At the DFT-PBEsol level, GaCo6InN2 (space group P4/mmm) shows a net moment of 0.44 μB/atom.

According to DFT-PBEsol, Mn₂Na₂AsSb (space group P4mm) (uniaxially strained by -1.2% along [110]) has a net moment of 0.00 μB/atom.

At the PW91 level, NiTi (space group I4/mmm) shows a net moment of 0.04 μB/atom.

At the PW91 level, Co₂MoAl intermetallic (space group Fm3̄m) shows a net moment of 0.70 μB/atom.